Computed values

1. Ba4Bi2S (C2/m), (110) surface, 8.9 Å film: PBEsol IP 2.91 eV
2. ordered LaAs0.5Sb0.5 (C2/m): WC D(E) averaged from about 0.4 eV below to about 0.4 eV above E_F 0.196 states/eV per atom
3. WMoSi2 (P4mm), (110) surface, 11.2 Å film: MS-PBEl D(E) averaged from about 0.2 eV below to about 0.2 eV above E_F 0.490 states/eV per atom
4. Rh16Al15Sb (Fm-3m): PBEsol D(E) averaged from about 0.4 eV below to about 0.4 eV above E_F 0.475 states/eV per atom